Calculated properties

r2SCAN+rVV10 gives monoclinic C6Cl4O2 (P21/c) (+0.75% biaxial strain in the (001) plane) (remark: doubtful) an effective mass of electrons of 3.68 m_0.
PBEsol+DMFT predicts that cubic iron cobalt nitride FeCo3N (Pm-3m) has a largest paramagnetic-state d-shell local moment at long times of 2.813 Bohr magnetons and a largest instantaneous d-shell magnetic moment of 2.937 Bohr magnetons.
HISS predicts that monoclinic In-La-Au-Zn compound InLaAu2Zn2 (C2/m) has a cell volume per atom of 21.1 Å³ per atom.
revPBE0 gives BaRa2Al3Si3H3 (R3) a calculated minimum vertical band gap of 2.314 eV.
optB86b-vdW gives tetragonal Mg-La compound MgLa2 (I4/mmm) a cell volume per atom of 32.1 Å³ per atom.
hybrid DFT (HSE06) gives HfW3C2N2 (R-3m) (on the lattice of HfTi3C2N2) a calculated energy band gap of 0.00 eV.
DFT (r2SCAN) predicts that ilmenite-type ZnGeO3 (R-3) (+4.5% shear strain between [1-100] and [0001]) (remark: doubtful) has a hole effective mass (harmonic mean over directions) of 2.479 m_0.
vdW-DF2 predicts that monoclinic C10H4Cl2N4S4 (P21/c) (remark: doubtful) has an effective mass of electrons of 0.92 m_0.
PET-OMAD-S (machine-learned potential) predicts that orthorhombic magnesium germanide Mg2Ge3 (Pnnm) has a ΔE_f of 0.01 eV/atom.
RS-DDH gives monoclinic C2H4O2SSe (Pc) (at 1.5 GPa) a calculated energy band gap of 5.33 eV.
DFT (PBEsol) gives tetragonal hafnium zirconium platinum arsenide HfZr2Pt4As4 (I-42m) a cell volume per atom of 20.4 Å³ per atom.
HSE06@PBE predicts that a freestanding sheet of Hg6TeS3Se2 (+2.4% biaxial strain in its plane) has a calculated minimum vertical band gap of 1.058 eV.